DFT results

CuHfNiSi₂ [I4̄m2] by SevenNet-0 (machine-learned potential) => shear modulus (VRH average) 36.97 GPa, isotropic Young's modulus in the Voigt–Reuss–Hill (VRH) scheme 102.8 GPa, elastic stiffness constant C11 176.8 GPa, elastic stiffness constant C12 142.3 GPa, elastic stiffness constant C13 136.1 GPa, elastic stiffness constant C33 231.2 GPa
Pb₆SSe₅ [C2/m], (100)-plane biaxial strain: +1% by HSE06 => distance from Se to its farthest first-shell neighbor 3.142 angstrom, lattice strain perpendicular to the (100) planes -1.015 %
ilmenite-type CaO₃Pb by r²SCAN => minimum optical phonon frequency ω_min at the Γ point (imaginary modes negative) 102.6 cm⁻¹, average ε_∞ 4.448, directionally averaged long-wavelength refractive index 2.109, double refraction (n_e − n_o) -0.185
Ag₂CdSSiTe₃ [Cm] by PBEsol+U (remark: doubtful) => harmonic average of the effective mass of holes over crystal directions 0.488 m_0
BiCa₂MgN [P4/mmm] by PET-OMAD-S (machine-learned potential) => shear modulus (VRH average) 50.98 GPa, isotropic Young's modulus in the Voigt–Reuss–Hill (VRH) scheme 120.6 GPa, ω_max(Γ) of the simulation cell 455.8 cm⁻¹, Voigt-Reuss-Hill Poisson ratio ν_VRH 0.183, polycrystalline longitudinal sound velocity 5.011 km s⁻¹, S-wave velocity of the polycrystalline material 3.121 km s⁻¹
HfMgO₆Y₂ [R3̄] by HSE06 => average volume per atom 13 Å^3/atom
theta-Al2O3 [C2/m] by LDA => calculated band-gap energy 4.7 eV [lab value: band gap 7.4 eV (θ)]
PdSbSr [P6̄m2] by HSE06 => Debye temperature Θ_D from the average sound velocity 181.5 K
Al₂GaN₂Sb [I4̄m2], keeping the GaAl₂N₂As lattice by LDA => DOS near E_F (about ±0.2 eV) 0.257 states/eV per atom
O₈Ta₂W [Cm], keeping the V₂WO₈ lattice by r2SCAN0 => calculated lowest direct bandgap 4.580 eV
C₃Hf₄TaV [P3m1], keeping the TaNb₄VC₃ lattice by PBEsol (remark: doubtful) => DOS near E_F (about ±0.2 eV) 0.839 states/eV per atom
Hf2InN [P63/mmc] by PBEsol => DOS near E_F (about ±0.2 eV) 0.354 states/eV per atom, shear modulus (VRH average) 96.69 GPa, isotropic Young's modulus in the Voigt–Reuss–Hill (VRH) scheme 240.8 GPa, elastic stiffness constant C11 286.6 GPa, elastic stiffness constant C12 80.65 GPa, elastic stiffness constant C13 106.6 GPa
rutile MoO₂ [P4₂/mnm] by vdW-DF (remark: doubtful: the run may have ended in a false, metastable or unconverged electronic or spin state) => DOS near E_F (about ±0.2 eV) 1.315 states/eV per atom, maximum local spin moment 0.000 Bohr magnetons
BaC₄Mg [Cmmm] by SCAN => harmonic average of the effective mass of holes over crystal directions 1.326 m_0
CdN₂W [P6₃mc] by r2SCAN+SOC => DOS near E_F (about ±0.2 eV) 0.150 states/eV per atom
FeO₃Sb [Pm] by PBEsol+DMFT (remark: not the ground state) => largest local d moment surviving at long times in the paramagnet 4.703 Bohr magnetons, instantaneous d-shell moment (maximum over sites) 4.731 Bohr magnetons